DFT results

| Crystal | Space group | Case | Method | Remark | Conduction-band effective mass [m_e] |
|---|---|---|---|---|---|
| Sn2BiScSe2S3 | Cm | +3.6% biaxial strain in the (001) plane | r2SCAN | - | 0.23 |
| C7H6N4Se | P-1 | - | HSE06+D3(BJ) | doubtful | 4.40 |
| Ge4SeTe3 | Pm | - | PBEsol | doubtful: the gap is so narrow that the bands may be inverted | 0.22 |
| InSnS3 | C2/m | on the lattice of InGeS3 | r2SCAN+D3(BJ) | - | 0.29 |
| C5H4O3 | P21/c | - | rVV10 | doubtful | 3.16 |
| GaCl3 | P21/c | at 8 GPa | LDA | - | 0.62 |
| hexagonal SrNiO3 | P63/mmc | -1.5% uniaxial strain along [1-100] | r2SCAN | doubtful | 1.35 |
| Sr2AlNbO6 | Fm-3m | +2.25% biaxial strain in the (111) plane | HSE06 | doubtful: the result may have an error that comes from the set-up or the analysis | 0.90 |